Calculated properties

| Compound | Case | Theory | Remark | Solution energy (taking up rock-salt CaO and giving off monoclinic HfO2) [eV per Ca] | Dopant-induced shift in the vacuum-level step ΔE<sub>vac</sub> (dopant side minus far side) [eV] |
|---|---|---|---|---|---|
| free-standing (-111) slab of monoclinic (P21/c) HfO<sub>2</sub> with 6 cation layers | clean surfaces, 1 Ca substituting for Hf and 1 O vacancy per 44 Å² cell, dopants in the surface cation layer | PBEsol on r2SCAN+rVV10 geometries | not checked against measurements | -0.628 | -0.88 |